DFT results

r²SCAN+SOC predicts that neutral antisite Ir on the Zr sublattice (Ir_{Zr}) in tetragonal Ir₂TaZr [P4/mmm, #123] (simulation box of 32 atoms) has a density of states within about 0.4 eV of the Fermi level of 0.722 states/eV per atom. PBEsol gives a neutral W vacancy (next to 9 Al and 3 Cu) in W2AgCuAl8 [P312] (36-atom cell) a density of states within about 0.4 eV of the Fermi level of 0.480 states/eV per atom.